First-principles data

formula; space group; theory; average Te-site bond length (4 nearest neighbors) [Å]
ordered BeHg0.5Zn0.5Te2; Cm; HSE; 2.605
MgZn5CdTe7; Cm; HSE; 2.708
CdHg2In3Sb3Te3; Cm; r²SCAN; 2.877